Relaxed structures from a DFT study of Re on Zr's site in HfZrO4 (P21)

They can include metastable forms and reference structures, such as a clean host or a free molecule. Learned potentials proposed many of the starting structures, and made any amorphous part.

A periodic cell (Hf16O64ReZr15, charge -4, net moment 1 μB), relaxed in DD-RSH-CAM with forces of up to 0.12 eV/Å left:
96
Lattice="-0.0046 0 10.5321 10.0993 0 5.2652 -0.0023 10.1551 5.266" pbc="T T T"
O 2.153 0.188 1.967
O 2.971 3.173 3.379
O 0.084 1.267 3.942
O 5.239 1.262 3.864
O 0.245 6.448 3.851
O 0.127 3.861 4.193
O 7.851 0.712 4.526
O 2.874 5.804 4.524
O 2.87 0.736 4.579
Hf 3.882 2.52 5.097
Hf 1.131 0.117 5.402
Hf 1.192 5.128 5.447
O 7.166 3.215 5.933
O 2.125 8.152 5.89
O 2.204 3.306 5.971
O 9.828 1.17 6.39
O 4.866 6.323 6.447
O 4.86 1.242 6.482
O 4.878 3.796 6.692
O 7.254 5.82 7.142
O 7.227 0.737 7.194
O 2.162 0.803 7.2
O 2.175 5.774 7.202
Zr 6.26 2.529 7.722
Zr 1.203 7.658 7.721
Zr 1.176 2.594 7.752
Zr 6.246 7.561 7.751
Zr 8.987 0.078 8.046
Zr 3.835 0.019 8.07
Zr 3.867 5.061 8.064
Zr 9.063 5.064 8.056
Zr 3.839 10.064 8.146
O 2.906 3.232 8.599
O 7.915 3.284 8.609
O 7.902 8.363 8.606
O 2.904 8.182 8.666
O 0.141 1.317 9.088
O 5.198 1.269 9.106
O 5.225 6.309 9.073
O 0.124 6.427 9.056
O 0.225 3.841 9.304
O 5.259 3.799 9.325
O 0.189 8.923 9.321
O 5.185 8.843 9.416
O 7.823 0.774 9.812
O 2.876 5.699 9.796
O 7.925 5.868 9.797
O 2.834 0.756 9.85
Hf 3.901 2.524 10.358
Hf 8.906 2.517 10.354
Hf 8.938 7.636 10.36
Hf 3.733 7.469 10.502
Hf 6.285 5.071 10.672
Hf 6.201 10.109 10.718
Hf 1.198 5.015 10.858
O 2.234 3.213 11.232
O 2.183 8.572 11.222
O 7.238 3.281 11.265
O 7.261 8.367 11.252
O 4.844 1.253 11.749
O 5.042 6.355 11.659
O 9.922 6.356 11.716
O 9.88 1.333 11.785
O 4.869 3.805 11.934
O 9.937 3.844 11.975
O 4.88 8.865 12.047
O 9.896 8.852 11.956
O 2.532 6.341 12.16
O 7.298 5.808 12.447
O 7.209 0.751 12.452
Zr 1.186 7.725 12.944
Zr 6.201 2.556 13.021
Re 1.228 3.525 12.978
Zr 6.247 7.583 13.015
Zr 8.89 0.039 13.344
Zr 3.687 4.976 13.3
Zr 8.962 5.098 13.337
O 7.908 3.281 13.875
O 2.831 8.438 13.912
O 7.905 8.383 13.889
O 5.219 6.369 14.371
O 5.238 3.814 14.584
O 5.203 8.907 14.637
O 0.135 8.959 14.597
O 7.899 5.844 15.08
Hf 8.919 2.512 15.61
Hf 3.879 7.588 15.603
Hf 8.927 7.637 15.594
Hf 6.237 5.064 15.956
Hf 6.208 10.138 15.989
Hf 1.165 10.15 16.029
O 7.246 8.374 16.513
O 9.658 3.828 17.013
O 9.973 6.444 17.009
O 9.897 8.964 17.199
O 4.868 8.84 17.258

A periodic cell (Hf16O64ReZr15, charge -5), relaxed in DD-RSH-CAM:
96
Lattice="-0.0046 0 10.5321 10.0993 0 5.2652 -0.0023 10.1551 5.266" pbc="T T T"
O 2.155 0.195 1.976
Re 1.236 3.546 2.494
O 2.987 3.021 3.374
O 0.231 6.471 3.838
O 0.087 1.28 3.95
O 5.258 1.258 3.875
O 0.043 3.871 4.233
O 7.865 0.715 4.535
O 2.893 0.687 4.609
O 2.942 5.826 4.556
Hf 3.894 2.505 5.103
Hf 1.13 0.116 5.404
Hf 1.218 5.091 5.355
O 7.165 3.217 5.93
O 2.197 3.284 5.944
O 2.145 8.173 5.882
O 9.824 1.183 6.4
O 4.867 1.24 6.492
O 4.866 6.335 6.467
O 4.873 3.802 6.684
O 7.25 5.825 7.134
O 7.23 0.738 7.203
O 2.158 0.8 7.206
O 2.172 5.761 7.183
Zr 6.25 2.537 7.721
Zr 1.214 7.641 7.692
Zr 1.171 2.604 7.752
Zr 6.255 7.556 7.754
Zr 8.993 0.083 8.05
Zr 3.84 0.02 8.073
Zr 9.068 5.041 8.059
Zr 3.858 5.069 8.053
Zr 3.839 10.073 8.154
O 2.911 3.224 8.577
O 7.897 3.269 8.612
O 7.907 8.378 8.601
O 2.908 8.168 8.655
O 0.116 6.448 9.016
O 0.144 1.33 9.094
O 5.204 1.281 9.11
O 5.216 6.314 9.066
O 5.252 3.807 9.317
O 0.22 3.851 9.296
O 0.191 8.932 9.323
O 5.188 8.844 9.422
O 2.851 0.727 9.846
O 7.829 0.759 9.819
O 2.886 5.675 9.806
O 7.899 5.888 9.789
Hf 3.877 2.527 10.362
Hf 8.881 2.509 10.376
Hf 8.95 7.635 10.357
Hf 3.729 7.464 10.496
Hf 6.265 5.084 10.666
Hf 6.213 10.106 10.726
Hf 1.173 0.017 10.773
Hf 1.217 4.989 10.907
O 2.172 3.107 11.186
O 7.279 8.381 11.249
O 2.18 8.567 11.22
O 7.211 3.286 11.267
O 5.071 6.4 11.633
O 9.937 6.347 11.676
O 4.841 1.263 11.756
O 9.877 1.329 11.793
O 4.822 3.824 11.92
O 9.931 3.831 11.983
O 9.908 8.858 11.955
O 4.888 8.875 12.051
O 2.526 6.341 12.152
O 7.303 5.806 12.444
O 7.211 0.772 12.455
Zr 1.182 7.732 12.94
Zr 6.166 2.586 13.023
Zr 6.247 7.577 13.017
Zr 3.523 4.893 13.325
Zr 8.976 5.102 13.323
Zr 8.888 0.05 13.351
O 7.893 3.281 13.873
O 2.845 8.424 13.898
O 7.912 8.383 13.882
O 5.314 6.412 14.434
O 5.215 3.822 14.588
O 5.202 8.937 14.639
O 0.144 8.976 14.601
O 7.93 5.826 15.088
Hf 8.922 2.533 15.611
Hf 3.907 7.605 15.608
Hf 8.933 7.63 15.585
Hf 6.232 5.088 15.942
Hf 6.207 10.148 15.999
O 7.252 8.379 16.508
O 9.668 3.85 17.011
O 9.983 6.452 16.994
O 9.898 8.972 17.202
O 4.883 8.852 17.267
